Simulation summary

[ωB97M-V/C-PCM//B3LYP-D4] the aqueous cleavage of the Ge-Ge bond of GeH3-GeH3 (a cluster model of germanium) by water (helped by NH3), 3 further explicit waters, etchant at 1 mol/L, direct path with no adduct (remark: this method missed its lab check; the change with temperature is unreliable; ωB97M-V's barriers for Ge and SiGe are far above those from measured etch rates): log10 of the Eyring rate constant per bond (s⁻¹) at 80 °C and 1 M etchant = -9.2
[ωB97M-V/C-PCM//B3LYP-D4] Si–Si bond oxidation by H2O2 in water (Si(OH)3-Si(GeH3)3 cluster model of SiGe), 3 additional explicit water molecules, 1 M etchant, stepwise oxidation (remark: this method missed its lab check; the change with temperature is unreliable): log10 of the Eyring rate constant per bond (s⁻¹) at 80 °C and 1 M etchant = -4.7
[ωB97M-V/C-PCM//B3LYP-D4] aqueous cleavage of the Si-O bond of Si(OH)3-OC2H5 (a cluster model of deposited SiO2) by H3PO4, 1 M etchant, 3 more waters treated explicitly, associative channel (remark: this method missed its lab check; the change with temperature is unreliable): log10 of the Eyring rate constant per bond (s⁻¹) at 80 °C and 1 M etchant = 1.8, log10 of the Eyring rate constant per bond (s⁻¹) at 160 °C and 1 M etchant = 1.7
[PBE0-D3(BJ)/SMD//B3LYP-D4] Al-N bond-breaking step in wet etching of AlN (modeled by the AlF2(H2O)-NHAl(OH)2(H2O) cluster) by liquid water, 3 extra explicit H2O, pure water, hydrolysis reaction (remark: this method missed its lab check; the change with temperature is unreliable; the metal has fewer neighbors than in many solids, so may react far more easily than its film; the metal may hold too few waters; ωB97M-V's barriers on metals are below measured ones; forms with a further bridge, which can be much lower, were left out): log10 of the Eyring rate constant per bond (s⁻¹) in pure water at 80 °C = 5.6, log10 of the Eyring rate constant per bond (s⁻¹) in pure water at 160 °C = 5.7
[PBE0-D3(BJ)/SMD//B3LYP-D4] Ge-Ge bond breaking by HF in aqueous germanium etching (cluster model Ge(OH)2F-GeH3), 1 M etchant, 3 more waters treated explicitly, associative channel (remark: this method missed its lab check; the change with temperature is unreliable; ωB97M-V's barriers for Ge and SiGe are far above those from measured etch rates): log10 of the Eyring rate constant per bond (s⁻¹) at 80 °C and 1 M etchant = -13.9
[r²SCAN-D4/SMD//B3LYP-D4] Si–Si bond oxidation in SiF3-SiH(SiH3)2 (Si cluster model) by aqueous HO2⁻, 3 additional explicit water molecules, 1 M etchant, stepwise oxidation (remark: this method missed its lab check; the change with temperature is unreliable; another path, with a much lower barrier, may be taken instead): log10 of the Eyring rate constant per bond (s⁻¹) at 80 °C and 1 M etchant = 8.6
[LC-ωPBE-D3(BJ)/SMD//B3LYP-D4] aqueous cleavage of the Si-Sb bond of SiH2(OH)-SbH2 (a cluster model of antimony-doped silicon) by HF with H3O⁺, associative mechanism, 3 additional explicit waters, preformed etchant complex at 1 mol/L (remark: this method missed its lab check; the change with temperature is unreliable): log10 of the reaction rate per bond in 1/s from the Eyring equation at 80 °C with the preassociated etchant complex at 1 M = -1.2
[r²SCAN-D4/SMD//B3LYP-D4] Si–C cleavage reaction Si(OH)2F–CH3 + 2 HF in water (cluster model of low-k OSG), associative mechanism, 3 additional explicit waters, preformed etchant complex at 1 mol/L (remark: this method missed its lab check; the change with temperature is unreliable; B3LYP-D4 and ωB97M-V disagree, so the saddle may be misplaced): log10 of the reaction rate per bond in 1/s from the Eyring equation at 80 °C with the preassociated etchant complex at 1 M = -7.3
[DLPNO-CCSD(T)/CBS//B3LYP-D4 plus ωB97M-V/SMD solvation] SiF3-SiH2CH3 + HF2⁻ in water, Si-Si bond cleavage (cluster model of C-doped silicon), 1 M etchant, 3 more waters treated explicitly, associative channel (remark: this method missed its lab check; the change with temperature is unreliable): log10 of the Eyring rate constant per bond (s⁻¹) at 80 °C and 1 M etchant = -1.8
[ωB97M-V/C-PCM//B3LYP-D4] OH⁻-induced splitting of the Si–N bond of the water-solvated silicon nitride cluster Si(NH2)3-NH2, no extra explicit waters, [etchant] = 1 mol/L, by an associative mechanism (remark: this method missed its lab check; the change with temperature is unreliable; with so few waters the barrier may be far off; ωB97M-V's Si-N barriers are far below those from measured etch rates): log10 of the Eyring rate constant per bond (s⁻¹) at 80 °C and 1 M etchant = 5.0
[r²SCAN-D4/SMD//B3LYP-D4] Sn-O bond breaking by H3PO4(aq) in SnO2 modeled as a Sn(OH)3-OSn(OH)3 cluster, extra explicit waters: 4, etchant: 1 M, path: new group binds to the metal first (remark: this method missed its lab check; the change with temperature is unreliable; rough, as its top isn't a saddle; the metal has fewer neighbors than in many solids, so may react far more easily than its film; the metal may hold too few waters; ωB97M-V's barriers on metals are below measured ones; forms with a further bridge, which can be much lower, were left out): log10 of the Eyring rate constant per bond (s⁻¹) at 80 °C and 1 M etchant = 6.4, log10 of the Eyring rate constant per bond (s⁻¹) at 160 °C and 1 M etchant = 7.8
[ωB97M-V/C-PCM//B3LYP-D4] hydrolytic cleavage of the Si–O bond in aqueous Si(OH)3-OH, in water alone, 1 additional explicit solvent water, associative mechanism (remark: this method missed its lab check; the change with temperature is unreliable): log10 of the Eyring rate constant per bond (s⁻¹) in pure water at 80 °C = -4.5, log10 of the Eyring rate constant per bond (s⁻¹) in pure water at 160 °C = -2.8
[ωB97M-V/C-PCM//B3LYP-D4] aqueous Zr(OH)3-OZr(OH)3 + H2O2 reaction (Zr–O cleaved, etchant O–O bond preserved, ZrO2 cluster model), extra explicit waters: 3, etchant: 1 M, path: new group binds to the metal first (remark: this method missed its lab check; the change with temperature is unreliable; the metal has fewer neighbors than in many solids, so may react far more easily than its film; the metal may hold too few waters; ωB97M-V's barriers on metals are below measured ones; forms with a further bridge, which can be much lower, were left out): log10 of the Eyring rate constant per bond (s⁻¹) at 80 °C and 1 M etchant = 4.7
[LC-ωPBE-D3(BJ)/SMD//B3LYP-D4] the aqueous cleavage of the Hf-N bond of Hf(NH2)3-NHHf(NH2)3 (a cluster model of a nitrogen-rich nitride of Hf) by HF2⁻, 3 further explicit waters, etchant at 1 mol/L, a path on which the metal first binds the new group (remark: this method missed its lab check; the change with temperature is unreliable; the metal has fewer neighbors than in many solids, so may react far more easily than its film; the metal may hold too few waters; ωB97M-V's barriers on metals are below measured ones; forms with a further bridge, which can be much lower, were left out): log10 of the Eyring rate constant per bond (s⁻¹) at 80 °C and 1 M etchant = 6.3
[r²SCAN-D4/SMD//B3LYP-D4] Ge-Ge bond-breaking attack of OH⁻(aq) on the GeH2(GeH3)-GeH3 cluster model of germanium, with 2 extra water molecules treated explicitly, 1 mol L⁻¹ etchant, direct pathway involving no adduct (remark: this method missed its lab check; the change with temperature is unreliable; ωB97M-V's barriers for Ge and SiGe are far above those from measured etch rates): log10 of the Eyring rate constant per bond (s⁻¹) at 80 °C and 1 M etchant = -0.7
[LC-ωPBE-D3(BJ)/SMD//B3LYP-D4] cleavage by aqueous H3PO4 of the Nb–N bond in a NbO(OH)2-NHNbO(OH)2 cluster modeling the oxidized surface of niobium nitride, extra explicit waters: 3, etchant: 1 M, path: new group binds to the metal first (remark: this method missed its lab check; the change with temperature is unreliable; the metal has fewer neighbors than in many solids, so may react far more easily than its film; the metal may hold too few waters; ωB97M-V's barriers on metals are below measured ones; forms with a further bridge, which can be much lower, were left out): log10 of the Eyring rate constant per bond (s⁻¹) at 80 °C and 1 M etchant = 7.5, log10 of the Eyring rate constant per bond (s⁻¹) at 160 °C and 1 M etchant = 8.6
[r²SCAN-D4/SMD//B3LYP-D4] F⁻-mediated splitting of WO2(OH)-OWO2OH (WO3 model cluster) at its W–O bond under aqueous conditions, extra explicit waters: 6, etchant: 1 M, path: new group binds to the metal first (remark: this method missed its lab check; the change with temperature is unreliable; the metal has fewer neighbors than in many solids, so may react far more easily than its film; the metal may hold too few waters; ωB97M-V's barriers on metals are below measured ones; forms with a further bridge, which can be much lower, were left out): log10 of the Eyring rate constant per bond (s⁻¹) at 80 °C and 1 M etchant = 6.4
[LC-ωPBE-D3(BJ)/SMD//B3LYP-D4] reaction of H3PO4 with SiF2-O in the SiF2O(SiH2O)3 ring (cluster model of SiO2) in aqueous solution, breaking the Si-O bond, 1 M etchant, 3 more waters treated explicitly, associative channel (remark: this method missed its lab check; the change with temperature is unreliable): log10 of the Eyring rate constant per bond (s⁻¹) at 80 °C and 1 M etchant = 2.4, log10 of the Eyring rate constant per bond (s⁻¹) at 160 °C and 1 M etchant = 2.3
[PBE0-D3(BJ)/SMD//B3LYP-D4] the aqueous cleavage of the Al-O bond of Al(OH)2(H2O)-OAl(OH)2(H2O) (a cluster model of Al2O3) by HBr, 3 further explicit waters, etchant at 1 mol/L, its parts already together, direct path with no adduct (remark: this method missed its lab check; the change with temperature is unreliable; the metal has fewer neighbors than in many solids, so may react far more easily than its film; the metal may hold too few waters; ωB97M-V's barriers on metals are below measured ones; forms with a further bridge, which can be much lower, were left out): log10 of the reaction rate per bond in 1/s from the Eyring equation at 80 °C with the preassociated etchant complex at 1 M = 4.1
[PBE0-D3(BJ)/SMD//B3LYP-D4] aqueous cleavage of the Hf-O bond of Hf(OH)3-OZr(OH)3 (a cluster model of doped or mixed HfO2) by HCl, route starting with metal binding of the new group, in 1 M pre-associated etchant with 3 extra explicit solvent waters (remark: this method missed its lab check; the change with temperature is unreliable; the metal has fewer neighbors than in many solids, so may react far more easily than its film; the metal may hold too few waters; ωB97M-V's barriers on metals are below measured ones; forms with a further bridge, which can be much lower, were left out): log10 of the reaction rate per bond in 1/s from the Eyring equation at 80 °C with the preassociated etchant complex at 1 M = 5.2
[ωB97M-V/C-PCM//B3LYP-D4] aqueous oxidation of the Ge-Ge bond of Ge(OH)2-Ge on an edge of a ten-atom cage cut from germanium and capped with H, as on a (100) face (a cluster model of germanium) by H2O2, one-step oxidation pathway at c_etchant = 1 M, model with 3 additional explicit H₂O (remark: this method missed its lab check; the change with temperature is unreliable; ωB97M-V's barriers for Ge and SiGe are far above those from measured etch rates): log10 of the Eyring rate constant per bond (s⁻¹) at 80 °C and 1 M etchant = -7.8
[LC-ωPBE-D3(BJ)/SMD//B3LYP-D4] Ti–O bond cleavage in the titanium silicate cluster model Ti(OH)3–OSi(OH)3 by aqueous H2O2 with the reagent's O–O bond left intact, extra explicit waters: 3, etchant: 1 M, path: new group binds to the metal first (remark: this method missed its lab check; the change with temperature is unreliable; the metal has fewer neighbors than in many solids, so may react far more easily than its film; the metal may hold too few waters; ωB97M-V's barriers on metals are below measured ones; forms with a further bridge, which can be much lower, were left out): log10 of the Eyring rate constant per bond (s⁻¹) at 80 °C and 1 M etchant = 6.4
[DLPNO-CCSD(T)/CBS//B3LYP-D4 plus ωB97M-V/SMD solvation] aqueous cleavage of the Si-B bond of SiH2(OH)-BH3⁻ (a cluster model of boron-doped silicon) by acid hydrolysis with H3O⁺, with 3 extra water molecules treated explicitly, 1 mol L⁻¹ etchant, direct pathway involving no adduct (remark: this method missed its lab check; the change with temperature is unreliable; probably too high, as the hydronium must stay beside the bond): log10 of the Eyring rate constant per bond (s⁻¹) at 80 °C and 1 M etchant = 1.5, log10 of the Eyring rate constant per bond (s⁻¹) at 160 °C and 1 M etchant = 2.0
[r²SCAN-D4/SMD//B3LYP-D4] H2F3⁻ attack on a Si(OH)F2-OSi(OH)3 cluster representing SiO2 with Si–O bond rupture in aqueous medium, 1 M etchant, 3 more waters treated explicitly, associative channel (remark: this method missed its lab check; the change with temperature is unreliable): log10 of the Eyring rate constant per bond (s⁻¹) at 80 °C and 1 M etchant = 9.1